DFT results

Q: What does r2SCAN+U give for rhombohedral O12 Rb3 U4 [#166]?
A: The mean atoms-in-molecules (AIM) basin volume for Rb is 21.6 Å^3, the mean atoms-in-molecules (AIM) basin volume for U is 15.3 Å^3 and the mean atoms-in-molecules (AIM) basin volume for O is 15.3 Å^3.

Q: What does r2SCAN+U give for monoclinic NaFeCmWO6 [#4]?
A: The mean atoms-in-molecules (AIM) basin volume for Na is 8.2 Å^3, the mean atoms-in-molecules (AIM) basin volume for Fe is 9.4 Å^3, the average Bader volume of Cm is 16.0 Å^3, the mean atoms-in-molecules (AIM) basin volume for W is 8.7 Å^3 and the mean atoms-in-molecules (AIM) basin volume for O is 13.0 Å^3.

Task: estimate the DFT (r2SCAN) result for monoclinic Au6 Pd1 Sc1 [#12].
Answer: mean atoms-in-molecules (AIM) basin volume for Sc 10.0 Å^3, mean atoms-in-molecules (AIM) basin volume for Pd 15.8 Å^3 and mean atoms-in-molecules (AIM) basin volume for Au 18.8 Å^3

Q: What does DFT (r2SCAN) give for Ca2Au [Pnma]?
A: The mean atoms-in-molecules (AIM) basin volume for Ca is 16.9 Å^3 and the mean atoms-in-molecules (AIM) basin volume for Au is 52.2 Å^3.

Task: estimate the DFT (r2SCAN) result for orthorhombic Ca1 Ga5 Pt2 [#71].
Answer: mean atoms-in-molecules (AIM) basin volume for Ca 14.3 Å^3, mean atoms-in-molecules (AIM) basin volume for Pt 25.0 Å^3 and mean atoms-in-molecules (AIM) basin volume for Ga 16.2 Å^3

Task: estimate the DFT (r2SCAN) result for tetragonal B2 Ru5 Sb1 Sc2 [#127].
Answer: mean atoms-in-molecules (AIM) basin volume for Sc 10.0 Å^3, mean atoms-in-molecules (AIM) basin volume for Ru 16.9 Å^3, mean atoms-in-molecules (AIM) basin volume for B 7.9 Å^3 and mean atoms-in-molecules (AIM) basin volume for Sb 16.8 Å^3

Task: estimate the DFT (r2SCAN) result for hexagonal Al1 C2 Hf4 Sn1 [#187].
Answer: mean atoms-in-molecules (AIM) basin volume for Hf 14.0 Å^3, mean atoms-in-molecules (AIM) basin volume for Al 24.3 Å^3, mean atoms-in-molecules (AIM) basin volume for Sn 27.1 Å^3 and mean atoms-in-molecules (AIM) basin volume for C 14.0 Å^3

Q: What does DFT (r2SCAN) give for Ti2Pt2Zn [P4/mbm]?
A: The mean atoms-in-molecules (AIM) basin volume for Ti is 9.7 Å^3, the mean atoms-in-molecules (AIM) basin volume for Pt is 22.6 Å^3 and the mean atoms-in-molecules (AIM) basin volume for Zn is 16.3 Å^3.